Calculated properties

Q: What does HSE give for Ca1 Cu2 Mg2 N6 Si2 Sr1 (C2)?
A: The mass density is 4.328 g/cm3, the avg. NN distance rNN is 1.937 Å, the unit-cell parameter a is 5.743 Å, the lattice constant b is 9.840 Å, the lattice constant c is 6.069 Å and the conventional unit-cell parameter β is 97.07 degrees.